When the band of the C-H stretch of CH3 bonded to N (the lower in wavenumber of 2 such; 2 modes per cell) at the reacting site before the step NMe2* + H* → HNMe2 (earlier: HNMe2 dissociates at a bond to H) on bare (111)-oriented Rh (1.0 nm² cell) is calculated with r2SCAN+rVV10 (remark: such values missed their lab check in r2SCAN+rVV10), the harmonic wavenumber (intensity-weighted mean) is 2833 cm-1, the anharmonic wavenumber (Morse estimate) is 2690 cm-1 and the harmonic wavenumber with D in place of H is 2056 cm-1.
We ran r2SCAN on a complex of Sn incorporated on the Hf sublattice and Nb incorporated on the Hf sublattice in monoclinic HfO2 (P21/c) (charge +1) and found that its Bader charge of O (one atom 1.1 Å from the defect's centre) is -1.25 e, its Bader charge of O (one atom 1.5 Å from the defect's centre) is -1.28 e, its Bader charge of O (one atom 2.5 Å from the defect's centre) is -1.22 e, its Bader charge of O (one atom 2.6 Å from the defect's centre) is -1.33 e, its Bader charge of O (mean over 2 atoms 2.8 Å from the defect's centre) is -1.33 e and its Bader charge of O (one atom 3.0 Å from the defect's centre) is -1.24 e.
We ran r2SCAN on an In atom (neighbours O at 2.14, 2.14, 2.19, 2.20 and 2.39 Å; H at 1.78 Å; nearest metal In at 2.97 Å; 1.78 Å from the defect) at interstitial H (charge -1; as H on metal; nearest metals In at 1.8 Å, In at 1.9 Å, In at 2.9 Å, In at 3.0 Å and Ga at 3.7 Å) in amorphous InGaO_x (In/Ga = 2/1) (remark: such values missed their lab check, which had only other elements; a learned potential made the glass; usually not the lowest form at this charge) and found that its quadrupole coupling C_Q of ¹¹⁵In is -88 MHz and its field-gradient asymmetry η is 0.55.
We ran harmonic transition-state theory on rev-vdW-DF2 on the reaction Si2H6* → SiH3SiH2* + H* on Mo(110) precovered with 3.6 Br per nm² (1.12 nm² cell) (remark: this method missed its lab check on clean surfaces' barriers; may be too fast, as any rise to the separated fragments isn't counted; a reactant or product has no intact minimum; further bonds break past the saddle) and found that its log10 of the reaction probability per collision from the gas (300 °C, if the layer doesn't block it) is 0.0.
We ran r2SCAN on an ordered alloy with aluminum at a site fraction x = 1/8 on the indium sublattice of InP (F-43m) (neutral In7AlP8 cell of symmetry F-43m, in shear on (111) along [11-2], other stresses relaxed) and found that its distance between the In-P neighbours that the load stretches most (at 0% shear strain) is 2.570 Å, its distance between the In-P neighbours that the load stretches most (at 1.4% shear strain) is 2.571 Å, its distance between the In-P neighbours that the load stretches most (at 3.5% shear strain) is 2.574 Å, its distance between the In-P neighbours that the load stretches most (at 7% shear strain) is 2.580 Å, its distance between the In-P neighbours that the load stretches most (at 10.5% shear strain) is 2.588 Å and its distance between the In-P neighbours that the load stretches most (at 14% shear strain) is 2.597 Å.
When a complex of a C-site vacancy and Sc incorporated on the Si sublattice in 4H-CSi (4H polytype, charge -2, spin 1/2, on the hexagonal site of C and the quasi-cubic site of Si, about Cs symmetry, nucleus: Si with 3 C at 1.90 to 1.95 Å, 2.73 Å from the atom with the most spin, mean of 2 alike) is calculated with r2SCAN on HSE06 geometries (remark: the isotropic part lacks core polarization), the isotropic ²⁹Si hyperfine coupling a is -285 MHz and the axial ²⁹Si hyperfine coupling b (A∥ = a + 2b) is -26.0 MHz.
We ran HSE06 on an O atom (bonded to 1 O at 1.30 Å and 1 Al at 1.88 Å with an angle of 109°; bonded to the added O; 3.2 Å into the amorphous Al2O3 from the interface) at interstitial O (charge +1; spin moment 1 μB; 2.2 Å into the amorphous Al2O3 from the interface) in a stack of amorphous Al2O3 on amorphous InGa3Zn2O8 (remark: one small model of the interface; includes a wider rearrangement of the stack) and found that its intrinsic-atomic-orbital (IAO) charge of O (ground state) is -0.26 e.
We ran rev-vdW-DF2 on an ordered monolayer of the alcohol C10H5F17O (R-OH → RO* + H*, R = 1H,1H,2H,2H-perfluorodecyl, H* on a surface anion) on clean TiO2 anatase (101) (2.58 molecules per nm², 1 per cell) (remark: this kind of calculation missed its lab check; protons moved, so the layer isn't quite the equation's product) and found that its monolayer thickness (from the uncoated surface's top atom to the molecules', not counting H) is 10.1 Å.
When anatase TiO2 co-doped with 1 Zn and 2 Sb on Ti sites per 16 formula units (lowest arrangement found, stress-free, space group C2) is calculated with PBEsol (remark: not checked against measurements), the theoretical band gap is 2.19 eV.
When an O atom (bonded to 4 Zn; 3.06 Å from the defect) at an O vacancy holding one H (charge +1; as H on metal; the missing O was bonded to 4 Zn; nearest metals Zn at 1.8 Å, Zn at 1.8 Å, Zn at 2.0 Å, Zn at 2.4 Å and Zn at 3.1 Å) in amorphous InZnO_x (In/Zn = 1/2) is calculated with r2SCAN (remark: not checked against measurements; a learned potential made the glass; without the cell's charged background, about 0.2 eV higher per unit of positive charge; with the core hole its sign may differ), the initial-state O 1s binding-energy shift (relative to its element's mean in the defect-free film) is 0.03 eV and the initial-state O 1s binding-energy shift (relative to the same atom without the defect) is 0.10 eV.
When Ni-vacancy-assisted migration of Ni-site Co in fcc Ni (path: the lowest for long-range travel) is calculated with RPBE (remark: a rival form or path lies close; this method missed its lab check), the migration barrier at a hydrostatic volume change of -1.5% is 1.110 eV, the migration barrier at a hydrostatic volume change of +1.5% is 1.043 eV, the migration barrier at -2% biaxial strain in the (111) plane in the most favourable orientation is 1.124 eV, the migration barrier at +2% biaxial strain in the (111) plane in the most favourable orientation is 1.001 eV, the migration barrier at -1% strain under uniaxial stress along [100] in the most favourable orientation is 1.045 eV and the migration barrier at +1% strain under uniaxial stress along [100] in the most favourable orientation is 1.000 eV.
We ran ωB97M-V/SMD//B3LYP-D4 with 12 explicit outer waters on the reaction [Ru(C5H7O2)(H2O)4]²⁺ + C5H7O2⁻ ⇌ [Ru(C5H7O2)2(H2O)2]⁺ + 2 H2O in aqueous solution (ligand, in any protonation state: acetylacetonate) (remark: this method missed its lab check; the method's mean absolute error on like measurements is 2.5 log units) and found that its log10 of the binding constant at 25 °C is 12.9 and its standard Gibbs energy of reaction at 25 °C is -73.8 kJ/mol.
When a Ga atom (bonded to 5 O at 1.81 to 2.07 Å) in amorphous GaZnO_x (Ga/Zn = 1/1) (defect-free, quenched sample 4) is calculated with r2SCAN with semicore states (remark: such values missed their lab check; a learned potential made the glass), the quadrupole coupling C_Q of ⁷¹Ga is -18.8 MHz.
We ran RPBE//r2SCAN+rVV10 on the reaction O-H* + O-InCl2* → (O)2InCl* + HCl (later ligand exchange; following O-H* + InCl3 → O-InCl2* + HCl; the grafted In is bonded to one O and one OH of the surface) on a-SiO2 surface with an areal OH density of 4.1 × 10¹⁴ cm⁻² (1.45 nm² cell) (remark: r2SCAN+rVV10 missed its lab check on barriers; may be largely strain; one patch of a glass that a learned potential made; the saddle may be that of another motion) and found that its activation barrier is 1.51 eV, its reverse barrier (from the adsorbed products) is 0.08 eV and its overall barrier (largest rise from any state to a later one, desorption included) is 1.51 eV.
We ran PBEsol on HSE06 geometries on Ga incorporated on the Zr sublattice in baddeleyite (O2Zr) (charge +1, spin 1, about C1 symmetry, nucleus: Zr with 7 O at 2.06 to 2.27 Å, 3.72 Å from the atom with the most spin) (remark: a lower, rearranged state exists; the isotropic part lacks core polarization) and found that its axial ⁹¹Zr hyperfine coupling b (A∥ = a + 2b) is -0.28 MHz.
We ran HSE06 on interstitial O near the interface of Al2O3 on cation-terminated In0.5Ga0.5As(001) (0.7 Å into the In0.5Ga0.5As from interface 2, the lower cation-terminated (001) face of In0.5Ga0.5As against Al2O3, bonded to 1 Al + 1 Ga + 1 In at charge 0, bonded to 1 Al + 1 Ga at charge -2) (remark: one site in one model; shallow levels aren't counted; the defect moves or rebonds away from this site) and found that its stable charge across the gap of In0.5Ga0.5As is 0.00 e.
When a Zn atom (bonded to 4 O; to 5 O without the defect; 2.31 Å from the defect) at an O vacancy (charge +2; the missing O was bonded to 2 In, 1 Ga and 1 Zn; nearest metals In at 2.1 Å, Zn at 2.3 Å, Ga at 2.5 Å, In at 2.7 Å and In at 3.4 Å) in a-InGaZnO (In:Ga:Zn = 4:2:3) is calculated with r2SCAN (remark: such values missed their lab check; a learned potential made the glass), the quadrupole coupling C_Q of ⁶⁷Zn is 31.0 MHz and the field-gradient asymmetry η is 0.32.
When gaseous Pt(CO)2(PF3) (name: dicarbonyl(trifluorophosphine)platinum) is calculated with binary-encounter-Bethe (BEB) theory on G0W0 levels//ωB97X-D3(BJ) (remark: not checked against measurements), the total electron-impact ionization cross section at 70 eV is 17.9 Å², the total electron-impact ionization cross section at 100 eV is 18.3 Å², the total electron-impact ionization cross section at 200 eV is 15.7 Å², the total electron-impact ionization cross section at 500 eV is 9.90 Å² and the total electron-impact ionization cross section at 1000 eV is 6.18 Å².
When the short-circuited W(110)/Pca2_1-HfO2(001)/W(110) heterostructure (10 cation planes thick, bcc W strained to fit the film, abrupt single-domain model, polarization counted from cubic fluorite, at the interface that the polarization points away from) is calculated with r2SCAN+rVV10 (remark: not checked against measurements), the distance from the film's outermost cations to the electrode's first plane is 2.79 Å, the buckling of the electrode's first plane is 0.24 Å, the Bader charge of the nearer half of the electrode is 3.22 e/nm², the mean Bader charge of the film's outermost O is -1.25 e and the greatest height of the film's O beyond its outermost cations is 1.48 Å.
When chromium interstitial in hydrogenated SiCN glass, 39 at.% hydrogen (mean over cells' lowest sites) is calculated with PBEsol on r2SCAN geometries (remark: not checked against measurements; the glass is a bond-switching model; inside a band), the transition level above valence band (+3/+2) is -0.72 eV.
We ran PBEsol on the band of the symmetric C-H stretch of CH3 bonded to C (2 modes per cell) at the reacting site after the step Ru(dmbd)(CO)3 → Ru(dmbd)(CO)2* + CO (dmbd = 2,3-dimethylbutadiene) on β-Si3N4(0001) (NH2: 6.0 nm⁻², NH: 6.0 nm⁻²) (1.5 nm² cell) (remark: the product may have lower forms) and found that its mean length of the stretching bonds is 1.106 Å.
We ran r2SCAN+rVV10 on the reaction In(OiPr)2* + F* + iPrOH(g) → In(OiPr)3* + HF(g) at a top In atom (originally bonded to 6 F) on (01-12) InF3 surface (1.17 nm² cell) (remark: not checked against measurements; a state may be metastable) and found that its reaction energy of the ligand's uptake is 0.59 eV.
We ran HSE06 on C incorporated on the O sublattice in corundum (Al2O3) (net spin 0 μB at charge +6 and 1 μB at charge +5, in a metastable form at charge +6) (remark: it has rearranged away from the named sites; one charge is never the lowest (negative U); the same atoms are lower as another defect; an unsure charge correction) and found that its mass-weighted displacement ΔQ between the charge states (+6/+5) is 2.01 amu^½ Å and its largest displacement of an atom between the charge states (+6/+5) is 0.31 Å.
When the aqueous cleavage of the Ge-H bond of GeH2(GeH3)-H (a cluster model of germanium) by F⁻ with NH4⁺ (3 further explicit waters, etchant at 1 mol/L, its parts already together, direct path with no adduct) is calculated with LC-ωPBE-D3(BJ)/SMD//B3LYP-D4 (remark: this method missed its lab check), the Gibbs energy of the reactant complex relative to the separated reactants (25 °C) is 27.6 kJ/mol, the Gibbs energy of the transition state relative to the separated reactants (Ge-F forms, Ge-H breaks and H transfer, 25 °C) is 153.0 kJ/mol and the Gibbs energy of the product complex relative to the separated reactants (25 °C) is 50.4 kJ/mol.